Calculated properties

compound; system; functional; remark; result
amorphous Ga-Zn-O with Ga:Zn = 5:1; "O atom (bonded to 1 Ga and 2 Zn; 3.11 Å from the defect) at an O vacancy (charge 0; the missing O was bonded to 3 Ga; nearest metals Ga at 1.5 Å, Ga at 1.7 Å, Ga at 2.9 Å, Ga at 3.0 Å and Zn at 3.5 Å)"; LAK on r2SCAN geometries; "such values missed their lab check; a learned potential made the glass; the sign means little, as η is near 1"; quadrupole coupling C_Q of ¹⁷O -5.09 MHz
amorphous Ga-Zn oxide (Ga:Zn = 1:1); O atom (bonded to 1 Ga and 3 Zn at 1.84 to 2.26 Å), defect-free, quenched sample 8; HSE06 on r2SCAN geometries; "such values missed their lab check; a learned potential made the glass"; quadrupole coupling C_Q of ¹⁷O 3.28 MHz
amorphous multicomponent oxide with In, Ga and Zn cations in a mole ratio of 10:1:1; "O atom (bonded to 3 In and 1 Zn; 3.37 Å from the defect) at an O vacancy holding one H (charge -1; as H on metal; the missing O was bonded to 3 In and 1 Zn; nearest metals In at 2.1 Å, In at 2.1 Å, Zn at 2.2 Å, In at 2.6 Å and Zn at 3.7 Å)"; LAK on r2SCAN geometries; "such values missed their lab check; a learned potential made the glass; it may ionize in a larger cell; metals trap two of the electrons, and in HSE06 such forms are almost never as stable as charge +1"; quadrupole coupling C_Q of ¹⁷O 2.66 MHz
amorphous In-Zn-O with In:Zn = 1:1; "O atom (bonded to 1 In and 3 Zn; 3.91 Å from the defect) at an O vacancy holding two H (charge +2; as one H on metal and a hydroxyl; the missing O was bonded to 3 In and 1 Zn; nearest metals Zn at 1.8 Å, In at 2.2 Å, In at 2.3 Å, In at 2.8 Å and In at 3.0 Å)"; HSE06 on r2SCAN geometries; "such values missed their lab check; a learned potential made the glass"; quadrupole coupling C_Q of ¹⁷O -2.90 MHz
amorphous Ga-Zn-O with Ga:Zn = 1:5; "O atom (neighbours Zn at 1.97 Å (which has 3 O), Zn at 1.98 Å (4 O), Zn at 1.98 Å (3 O), Zn at 1.98 Å (4 O); 2.65 Å from the defect) at an O vacancy (charge 0; the missing O was bonded to 4 Zn; nearest metals Zn at 1.5 Å, Zn at 1.8 Å, Zn at 1.9 Å, Zn at 2.5 Å and Zn at 3.3 Å)"; HSE06 on r2SCAN geometries; "such values missed their lab check; a learned potential made the glass"; "quadrupole coupling C_Q of ¹⁷O -3.79 MHz; field-gradient asymmetry η 0.69"
amorphous In-Ga-O with In:Ga = 1:1; "O atom (bonded to 1 In and 2 Ga; to 2 In and 2 Ga without the defect; 2.97 Å from the defect) at an O vacancy (charge +2; the missing O was bonded to 1 In and 3 Ga; nearest metals Ga at 2.2 Å, Ga at 2.3 Å, Ga at 2.3 Å, In at 2.7 Å and Ga at 3.0 Å)"; HSE06 on r2SCAN geometries; "such values missed their lab check; a learned potential made the glass"; quadrupole coupling C_Q of ¹⁷O 4.88 MHz
amorphous In-Ga-O with In:Ga = 1:5; O atom (bonded to 3 Ga at 1.87 to 1.91 Å), defect-free quenched configuration #7; r²SCAN; "such values missed their lab check; a learned potential made the glass"; "quadrupole coupling C_Q of ¹⁷O 5.05 MHz; field-gradient asymmetry η 0.33"
amorphous multicomponent oxide with In, Ga and Zn cations in a mole ratio of 2:3:1; "O atom (bonded to 1 In, 1 Ga and 1 Zn; to 2 In, 1 Ga and 1 Zn without the defect; 2.61 Å from the defect) at interstitial H (charge -1; as a hydroxyl; nearest metals Zn at 2.4 Å, In at 2.5 Å, In at 2.5 Å, Ga at 2.7 Å and Ga at 2.7 Å)"; HSE06 on r2SCAN geometries; "such values missed their lab check; a learned potential made the glass; metals trap two of the electrons, and in HSE06 such forms are almost never as stable as charge +1"; quadrupole coupling C_Q of ¹⁷O 4.86 MHz
amorphous In-Ga oxide (In:Ga = 2:1); O atom (bonded to 2 In and 1 Ga at 1.88 to 2.15 Å), defect-free, quenched sample 5; r²SCAN; "such values missed their lab check; a learned potential made the glass"; "quadrupole coupling C_Q of ¹⁷O 4.21 MHz; field-gradient asymmetry η 0.48"
amorphous In-Ga-Zn oxide (In:Ga:Zn = 2:1:3); "O atom (bonded to 4 Zn; 2.77 Å from the defect) at an O vacancy holding one H (charge -1; as H on metal; the missing O was bonded to 1 In and 2 Zn; nearest metals Zn at 1.2 Å, In at 1.8 Å, Zn at 2.0 Å, Zn at 3.2 Å and Zn at 3.3 Å)"; HSE06 on r2SCAN geometries; "such values missed their lab check; a learned potential made the glass; it may ionize in a larger cell; metals trap two of the electrons, and in HSE06 such forms are almost never as stable as charge +1"; quadrupole coupling C_Q of ¹⁷O 2.08 MHz
amorphous In-Zn-O with In:Zn = 2:1; "O atom (bonded to 1 In and 3 Zn; 3.11 Å from the defect) at an O vacancy (charge +2; the missing O was bonded to 1 In and 3 Zn; nearest metals Zn at 1.9 Å, Zn at 2.3 Å, Zn at 2.4 Å, In at 2.5 Å and In at 3.3 Å)"; r²SCAN; "such values missed their lab check; a learned potential made the glass"; "quadrupole coupling C_Q of ¹⁷O 2.74 MHz; field-gradient asymmetry η 0.42"
amorphous multicomponent oxide with In, Ga and Zn cations in a mole ratio of 1:4:1; "O atom (bonded to 1 In and 2 Ga; 2.58 Å from the defect) at interstitial H (charge -1; as H on metal; nearest metals Ga at 1.5 Å, Ga at 2.6 Å, Ga at 2.6 Å, In at 2.9 Å and Zn at 3.2 Å)"; HSE06 on r2SCAN geometries; "such values missed their lab check; a learned potential made the glass; usually not the lowest form at this charge; includes a lasting rearrangement of the glass"; quadrupole coupling C_Q of ¹⁷O 5.45 MHz
amorphous Ga-Zn-O with Ga:Zn = 2:1; "O atom (bonded to 3 Ga; 3.36 Å from the defect) at an O vacancy (charge +2; the missing O was bonded to 2 Ga and 1 Zn; nearest metals Zn at 1.9 Å, Ga at 1.9 Å, Ga at 3.0 Å, Zn at 3.3 Å and Ga at 3.5 Å)"; r²SCAN; "such values missed their lab check; a learned potential made the glass"; "quadrupole coupling C_Q of ¹⁷O 4.94 MHz; field-gradient asymmetry η 0.70"
amorphous multicomponent oxide with In, Ga and Zn cations in a mole ratio of 1:3:6; "O atom (bonded to 1 Ga and 3 Zn; 3.80 Å from the defect) at an O vacancy (charge +2; the missing O was bonded to 1 Ga and 2 Zn; nearest metals Zn at 2.3 Å, Zn at 2.4 Å, Ga at 2.5 Å, Zn at 2.9 Å and Ga at 3.0 Å)"; r²SCAN; "such values missed their lab check; a learned potential made the glass"; "quadrupole coupling C_Q of ¹⁷O -2.53 MHz; field-gradient asymmetry η 0.86"
amorphous multicomponent oxide with In, Ga and Zn cations in a mole ratio of 3:2:1; "O atom (bonded to 2 In and 2 Ga; 3.97 Å from the defect) at interstitial H (charge -1; as a hydroxyl; nearest metals In at 2.5 Å, In at 2.6 Å, Ga at 2.6 Å, In at 2.6 Å and In at 2.8 Å)"; LAK on r2SCAN geometries; "such values missed their lab check; a learned potential made the glass; it may ionize in a larger cell; metals trap two of the electrons, and in HSE06 such forms are almost never as stable as charge +1"; quadrupole coupling C_Q of ¹⁷O 2.14 MHz
amorphous multicomponent oxide with In, Ga and Zn cations in a mole ratio of 2:1:2; "O atom (bonded to 1 In and 2 Zn; 3.87 Å from the defect) at an O vacancy (charge +2; the missing O was bonded to 1 In, 1 Ga and 1 Zn; nearest metals Ga at 1.9 Å, Zn at 2.0 Å, In at 2.6 Å, Ga at 3.3 Å and Ga at 3.3 Å)"; r²SCAN; "such values missed their lab check; a learned potential made the glass; includes a lasting rearrangement of the glass"; "quadrupole coupling C_Q of ¹⁷O 5.77 MHz; field-gradient asymmetry η 0.34"